First-principles data

compound	symmetry	case	method	remark	result
Ca2MgO3	P-3m1	(10-12) surface, ending in Ca2MgO3 over Ca2MgO3, from the bulk band edges	DFT-HSE06	-	valence band maximum below the vacuum level 5.1 eV
alpha-lead monoxide	P4/nmm	vacancy on the Pb sublattice (V(Pb)), optimal growth conditions for forming the defect	r2SCAN+rVV10 with HSE06 band edges	further charges may be stable	formation energy with the Fermi level at midgap 1.90 eV
HgCd3Te4	P-4m2	F on Te's site, site 2g at 0 0.5 0.13, in the growth that favours it most	r2SCAN+rVV10 with HSE06 band edges	-	formation energy at the VBM for charge state +1 0.50 eV; formation energy at the VBM for charge state -1 2.04 eV
monoclinic strontium metaniobate	-	Nb-site Mn (Mn(Nb)), 4e site (0.01, 0.53, 0.14)	DFT-HSE06	further charges may be stable	ε(2+/0) − E_v 0.73 eV; E_c − ε(2+/0) 3.80 eV; ε(0/1−) − E_v 1.01 eV; E_c − ε(0/1−) 3.52 eV; ε(1−/2−) − E_v 2.74 eV; E_c − ε(1−/2−) 1.79 eV
triclinic Co(C₄H₆N₈)(N₃)₂	P1̄	(010) face, terminated by 3 N (out of CH₂N₄) over Co, 2 N, CH₂N₄ and N and, on the other side, terminated by 2 N over CH₂N (out of CH₂N₄) and N	r2SCAN+rVV10	-	surface energy γ̄ (mean of top and bottom surfaces) 0.29 J m⁻²; directionally averaged mean tensile surface stress f 0.2 N/m
MnAsS	Pmn21	(110) surface, ending in AsS over Mn	DFT-r2SCAN	-	outward relaxation of surface As atoms relative to the slab center 0.01 Å; outward relaxation of surface S atoms relative to the slab center 0.07 Å
monoclinic PdSe₂O₅	C2/c	O-site N (N(O)), 8f site at (0.13, 0.23, 0.51)	r2SCAN+rVV10 with HSE06 band edges	-	ε(0/1−) − E_v 1.52 eV; E_c − ε(0/1−) 1.34 eV
monoclinic HfO2	P21/c	Ba on Hf's site next to interstitial H	DFT-HSE06	the host may rearrange around Ba_Hf–H_i(+1)	metastable ε(1+/0) − E_v 1.46 eV; metastable E_c − ε(1+/0) 4.23 eV
tetragonal ZnGa₂SiAs₄	I4̄2m	Si-site P (P(Si)), optimal growth conditions for forming the defect	r2SCAN with HSE06 band edges	-	formation energy at the VBM for charge state +1 0.35 eV; formation energy at the VBM for charge state 0 1.57 eV; formation energy at the VBM for charge state -1 2.98 eV; formation energy at the VBM for charge state -2 5.07 eV; formation energy at the VBM for charge state -3 7.26 eV
SnS	Pnma	-	r2SCAN+rVV10	-	computed bandgap in the monolayer limit 2.03 eV; computed monolayer direct band gap 2.28 eV; computed monolayer bandgap with SOC 2.00 eV
monoclinic HfAs₈O₁₈	C2/c	O-site Cl (Cl(O)), 8f site at (0.2, 0.44, 0.56), most favorable growth conditions for the defect	r2SCAN with HSE06 band edges	-	formation energy at the VBM for charge state +1 -0.24 eV; formation energy at the VBM for charge state -1 4.49 eV
Pb6LaO7Br	Cmcm	-	r2SCAN+rVV10	-	monolayer electron affinity 1.94 eV; monolayer thickness between outermost atomic centers 7.49 Å; d_interlayer (bulk) 7.99 Å; nearest atom-pair distance across the interlayer gap 3.80 Å
monoclinic zirconium fluoride	P2₁/c	(001) face, terminated by F over F and Zr	DFT-r2SCAN	-	E − E_VBM of occupied surface states 0.94 eV; direction-averaged surface stress (tensile positive) 1.3 N/m
clinopyroxene CaZnGe₂O₆	C2/c	Ca-site Li (Li(Ca))	r2SCAN with HSE06 band edges	further charges may be stable	full width at half maximum of the emission band at 300 K for electron capture at charge 0 0.66 eV
rhombohedral CsSmS₂	R3̄m	(101̄1) face, terminated by a half-occupied layer of Cs over S, from the bulk band edges	DFT-HSE06	4f levels left out	EA 1.7 eV
HfSiSe	P4/nmm	(001) surface, ending in Se over Hf	DFT-r2SCAN	-	work function φ 4.8 eV
hexagonal yttrium hexacyanocobaltate	P6₃/mmc	(101̄0) face, terminated by 2 N over Y, from the bulk band edges	DFT-HSE06	-	valence band maximum below the vacuum level 8.9 eV
3C-SiC	F-43m	vacancy of C next to a vacancy of Si	DFT-HSE06	v_Si can rearrange into a lower defect	pairing energy for V(C)²⁺ + V(Si)¹⁻ ⇌ (V(C)–V(Si))¹⁺ (energy released on pairing) 3.24 eV; pairing energy for V(C)¹⁺ + V(Si)¹⁻ ⇌ (V(C)–V(Si))⁰ (energy released on pairing) 3.86 eV; pairing energy for V(C)⁰ + V(Si)¹⁻ ⇌ (V(C)–V(Si))¹⁻ (energy released on pairing) 3.57 eV
KSc2F7	Cmmm	-	r2SCAN with HSE06 band edges	only lower bounds	p-type doping limit above the VBM 0.82 eV; depth of the n-type pinning level below E_C 0.28 eV
burpalite (Na₂CaZrSi₂O₇F₂)	-	Na-site Mg (Mg(Na)), 4e site (0.11, 0.07, 0.12)	DFT-HSE06	-	ε(1+/0) − E_v 5.92 eV; E_c − ε(1+/0) 0.81 eV
wurtzite aluminum nitride	-	Mg–O defect pair (Mg(Al)–O(N))	DFT-HSE06	shallow levels aren't counted	most positive stable net charge 1 e; minimum stable defect charge q 0 e
Hf12ZrN7	R-3	neutral N vacancy, site 18f at 0.05 0.87 0.83, N-rich	DFT-r2SCAN	-	unrelaxed E_form 3.88 eV; Δμ_tot 0.0 Bohr magnetons
monoclinic GeSi₂As₃	C2/m	As-site S (S(As)), 4i site at (0.33, 0, 0.33)	DFT-HSE06	-	ε(1+/0) − E_v 1.21 eV; E_c − ε(1+/0) 0.04 eV
calcite-type vanadium borate	-	neutral vacancy on the vanadium sublattice (v(V)), V-rich	r2SCAN+U	-	Δμ_tot -5 Bohr magnetons